LDA predicts that a sheet of Si3As2P has an ionization energy of 5.57 eV.
MACE-MPA-0 (machine-learned potential) gives a neutral As vacancy (site 2 of 5) in Ga3Al3As5Sb [P1] (24-atom cell, from the pure elements) a defect formation energy of 3.05 eV.
MACE-MPA-0 (machine-learned potential) gives As at the P position (As(P)) in HfTiSbP [P63mc] (on 1 of 8 sublattice sites) a substitutional energy of 0.77 eV.
PBE predicts that Sn4C3Ge(11-20) [R3m] (thickness t = 5.7 Å) has a mean distance to the closest neighbouring atom of 2.050 angstrom, a separation of the film's two opposite outermost atomic planes of 4.360 angstrom and a minimum interatomic distance of 1.302 angstrom.
r2SCAN+D3(BJ) gives a sheet of BiSbSeTe2 [P2/m] (2 layers) a mean distance to the closest neighbouring atom of 2.998 angstrom, a thickness d from the bottommost to the topmost atom of 17.43 angstrom and a mean interlayer spacing ⟨d⟩ of 10.25 angstrom.
r2SCAN gives Y2GaAlN4(010) [Cm] (thickness t = 7.0 Å) (remark: doubtful: it includes the strain energy of another functional's geometry) a surface energy γ of 0.86 J m-2.
PBE predicts that Hg2ZnS2Se [P3m1] has a lattice parameter a of 4.151 angstrom, a unit-cell edge length c of 10.34 angstrom, a theoretical density of 6.559 g/cm^3, a mean distance to the closest neighbouring atom of 2.515 angstrom and a minimum interatomic distance of 2.473 angstrom.
PBEsol gives GeSi2C2Sn(11-20) [P3m1] (thickness t = 3.5 Å) a calculated Eg^dir of 0.940 eV.
LDA predicts that the (110) surface of YScInN3 [I4mm] (7.0 Å film) has a CBM depth below vacuum of 3.22 eV.
revPBE gives Ge2Sc2Te5 [Cm] a calculated E_gap of 0.84 eV.
PBE gives PdNiGeSi [Pmn21] an atomic volume of 14.5 Å^3/atom.
PBE predicts that a thin film exposing the (100) face of TiNiSi2 (thickness t ≈ 8 Å (ordered-cell indices), Zr substitution at the outermost Ti sites) has a density of states N(E) averaged over approximately EF ± 0.2 eV of 0.393 states/eV per atom.
PBE predicts that ZrTiO4 [P2/c] has an atomic volume of 13.2 Å^3/atom.
r2SCAN predicts that the (100) surface of LiBiSeTe [Pmn21] (6.7 Å film) has a CBM depth below vacuum of 4.33 eV.
SevenNet-0 (machine-learned potential) predicts that LiSbTe2(100) [P-421m] (thickness t = 3.7 Å) has a surface energy γ of 0.24 J m-2.
r2SCAN gives MnP-type PdSi [Pnma] a density of states N(E) averaged over approximately EF ± 0.4 eV of 0.254 states/eV per atom.
r2SCAN+D3(BJ) gives Zr3Si [P42/n] a formation energy per atom of -0.63 eV per atom. When it is measured, the formation enthalpy is -52 kcal/mol (single crystal, 298.15 K).
PBEsol gives cubic dimagnesium germanide(111) (thickness t = 3.7 Å) a CBM depth below vacuum of 2.89 eV.
r2SCAN gives Zr2HfTiO8 [Immm] a calculated E_gap of 3.10 eV.
PBE gives L12 Fe3Ge(111) (thickness t = 8.3 Å) (remark: doubtful: it includes the strain energy of another functional's geometry) a surface energy γ of 1.47 J m-2.
MACE-MPA-0 (machine-learned potential) gives the (11-20) surface of CoCu [P-6m2] (7.5 Å film) a surface energy γ of 1.81 J m-2.
PBE gives ordered Mg0.5Zn0.5Te(11-20) [P3m1] (thickness t = 11.2 Å) a surface energy γ of 0.23 J m-2.
PET-MAD-S 1.6 (machine-learned potential) gives Al2CoRu [P4/mmm] a Hill shear modulus of 133.1 GPa, a polycrystalline Young's modulus (Hill) of 327.6 GPa, an enthalpy of mixing ΔH_mix from the Pm-3m end members AlRu and AlCo of -24.76 meV per atom, a νH of 0.230, a longitudinal wave speed cL in a polycrystal of 7.284 km s⁻¹ and a vt (polycrystal) of 4.311 km s⁻¹.
PBE predicts that the (100) surface of Mg5ZnO6 [C2/m] (6.3 Å film) has an ionization energy of 5.23 eV.
LDA gives ordered Ge0.5Si0.5O2(010) [Cmmm] (thickness t = 6.2 Å) a CBM depth below vacuum of 6.08 eV.
r2SCAN gives Mn2FeNi(110) [P4/mmm] (thickness t = 8.0 Å) (remark: doubtful: it includes the strain energy of another functional's geometry) a surface energy γ of 2.54 J m-2.
SevenNet-l3i5 (machine-learned potential) predicts that ordered In0.5Ga0.5Bi(001) [P42/nmc] (thickness t = 4.9 Å) has a surface energy γ of 0.10 J m-2.
r2SCAN gives Ga3As2P(100) [I-4m2] (thickness t = 6.0 Å) a surface energy γ of 0.82 J m-2.
EAM (force field) predicts that the (001) surface of TiW4 [C2/m] (8.2 Å film) has a surface energy γ of 2.92 J m-2.
PBE+D3(BJ) gives a 2D slab of beta-hafnium nitride bromide (thickness 1 layer) a CBM depth below vacuum of 4.19 eV.
r2SCAN gives Hg substituting for In (site 2 of 5) in In5N2As3 [Cm] (1 in 15) a density of states N(E) averaged over approximately EF ± 0.4 eV of 0.143 states/eV per atom.
optB88-vdW gives antifluorite dimagnesium stannide(111) (thickness t = 15.6 Å) a CBM depth below vacuum of 2.89 eV.